DFT results

We ran HSE06 on Fe on Mg's site in MgO (Fm-3m) (charge +2, spin 2, about D4h symmetry, nucleus: Mg with 6 O at 2.06 to 2.14 Å, 3.01 Å from the atom with the most spin, mean of 4 alike) and found that its ²⁵Mg quadrupolar coupling constant C$_Q$ is -2.39 MHz, its EFG asymmetry (V$_{xx}$ − V$_{yy}$)/V$_{zz}$ is 0.57, its spin-up minus spin-down electron count in the atom's Voronoi cell is 0.002 electrons and its site-projected net spin of s character (PAW sphere) is 0.001 electrons.